DFT results

WC gives Ge4ScTa (110) in F222 (6.6 Å thin film) (remark: doubtful: it includes the strain energy of another functional's geometry) a specific surface energy of 1.52 J/m^2.

DFT (PBE) gives AgTeTl (010) in Pnma (4.9 Å thin film) a calculated minimum direct band gap of 0.528 eV.

HSE06@PBE gives a two-dimensional crystal of γ-gallium(II) selenide in R3m (4 monolayers) (remark: doubtful) an electron affinity (EA) of 3.79 eV. As measured, GaSe (phase not stated) has an electron affinity of 3.35 eV.

rev-vdW-DF2 gives neutral Nb on the Ta site (site 3 of 5) in N6NbTa5 in Pm (24-site supercell) (remark: doubtful) an average DOS within approximately ±0.4 eV of the Fermi level of 0.117 states/eV per atom.

PBE+D3 gives AlInO4Zn (11-20) in R3m (8.2 Å thin film) an ionisation energy of 6.12 eV.

PET-MAD-S 1.6 (machine-learned potential) gives ordered GaAs0.75Sb0.25 in Pmm2 a cell volume per atom of 24.2 Å³/atom.

DFT (PBEsol) predicts that a (110)-oriented film of nickel monoaluminide (NiAl) (approximately 14 Å thick) has a work function of 4.84 eV.

revPBE+D3(BJ) predicts that ordered Ga0.25Al0.75As in P-4m2 has a calculated largest gap near E_F of 1.304 eV and a calculated ε(lowest unoccupied) − ε(highest occupied) of 1.304 eV. When Ga0.25Al0.75As (alloy, F-43m) is measured, the band gap is 2.0 eV (300 K, indirect, Schottky barrier photoresponse).